{"formula": "CoNi", "sg": "P-6m2", "case": "Au substituting for Co, 1 in 18", "xc": "MACE-MPA-0 (machine-learned potential)", "substitution energy [eV]": 0.90}
{"formula": "BaCuGaP₂", "sg": "I-4m2", "case": "(100) face, d_slab = 7.9 Å", "xc": "PET-OMAD-S (machine-learned potential)", "surface energy [J/m2]": 0.67}
{"formula": "bismite (bismuth oxide)", "case": "(010) face, d_slab = 8.1 Å", "xc": "r²SCAN+rVV10", "calculated smallest direct gap [eV]": 3.075, "lab value": "bulk Bi2O3 (β, tetragonal, P-421c): band gap 2.58 eV"}
{"formula": "HfNbCN", "sg": "P4/mmm", "xc": "PET-OMat-S (machine-learned potential)", "remark": "without LO-TO splitting", "highest zone-center phonon [cm-1]": 527}